- Cs2GeTe4 [Pnma]: r2SCAN formation energy from the elements -0.7 eV per atom
- rhombohedral NiGeO₃ [#148]: r2SCAN+U (remark: without scattering by spins) κ_L along a at room temperature (BTE, r2SCAN+U) 18.79 W m-1 K-1, lattice thermal conductivity along the b axis at room temperature (BTE, r2SCAN+U) 18.79 W m-1 K-1, c-axis lattice thermal conductivity at room temperature from the Boltzmann transport equation with r2SCAN+U 16.64 W m-1 K-1, largest eigenvalue of κ_lat (r2SCAN+U, phonon BTE, T = 300 K) 18.79 W m-1 K-1, average lattice thermal conductivity of the isotopically pure crystal at room temperature (BTE, r2SCAN+U) 18.51 W m-1 K-1
- orthorhombic Gd₃FeO₆ [#36]: r2SCAN+U (remark: without scattering by spins) κ_L along a at 600 K (BTE, r2SCAN+U) 2.40 W m-1 K-1, lattice thermal conductivity along the b axis at 600 K (BTE, r2SCAN+U) 2.07 W m-1 K-1, c-axis lattice thermal conductivity at 600 K from the Boltzmann transport equation with r2SCAN+U 3.09 W m-1 K-1, largest eigenvalue of κ_lat (r2SCAN+U, phonon BTE, T = 600 K) 3.09 W m-1 K-1, average lattice thermal conductivity of the isotopically pure crystal at 600 K (BTE, r2SCAN+U) 2.52 W m-1 K-1
- orthorhombic Ba₂PaO₄ [#55], (110) surface plane: r2SCAN electron work function 2.6 eV
- Tl3SbS3 [R3m]: GLLB-SC calculated E_g,dir − E_g (GLLB-SC) 0.03 eV
- lime (CaO): r2SCAN+U G 82 GPa, tensile modulus 200 GPa; vs experiment: shear modulus = 81.2 GPa (lime, 298 K, isotropic average), Young's modulus = 181 GPa (polycrystal, 273 K)
- orthorhombic Sc₅SbSe₄ [#71]: r2SCAN line resistivity at 8 nm linewidth and 300 K (square cross-section, r2SCAN) 62.6 micro-ohm cm
- GdPd2Si [Pnma]: r2SCAN (remark: the magnetic order is undecided) largest atom-resolved magnetic moment 7.08 Bohr magnetons, magnetization 1.18 T, spin polarization ratio at the Fermi energy (absolute value) 23 %, energy gain of the FM state over the most stable alternative spin configuration 3 meV per magnetic atom
- monoclinic Sc₄GeTe₃ [#12]: r2SCAN formation energy from the elements -1.3 eV per atom
- triclinic MoSb₁₄O₂₄ [#1], (1̄11) surface plane: r2SCAN surface energy γ 0.1 J/m²
- monoclinic Bi₄CdSe₇ [#11]: r2SCAN+rVV10 total magnetic moment per atom 0.0 μ_B/atom
- triclinic La₄In₄O₁₁ [#1]: r2SCAN lattice contribution to the thermal conductivity at room temperature, maximized over direction (Boltzmann equation, r2SCAN functional) 2.07 W m-1 K-1
- Ti₄GaC₃ MAX phase, (101̄0) surface plane: r2SCAN electron work function 3.9 eV
- MgHgZn2Se4 [I-42m]: r2SCAN+rVV10 lattice contribution to the thermal conductivity at room temperature, maximized over direction (Boltzmann equation, r2SCAN functional) 2.58 W m-1 K-1
- CuAu-I ordered InGaAs2 [P-4m2]: hybrid HSE06, at 300 K with vibrations quasi-harmonic atomic volume at room temperature (HSE06) 25.76 Å^3/atom
- trigonal Co₂Ga₂Ge [#164]: r2SCAN electrical resistivity of a square nanowire 8 nm wide at room temperature (r2SCAN, with any SOC correction) 21.1 micro-ohm cm, electron transport relaxation time τ_tr at room temperature (Drude model, r2SCAN, incl. any SOC correction) 16.9 fs, Ziman resistivity ρ_e-ph at T = 77 K (r²SCAN plus SOC correction, if any) 1.68 micro-ohm cm, bare plasma frequency from the r2SCAN functional, after any correction for spin-orbit effects 4.75 eV, d ln ρ_e-ph/dT at room temperature (r2SCAN, SOC-corrected where applicable) 0.372 % per K, electrical resistivity anisotropy ratio (max/min) 1.51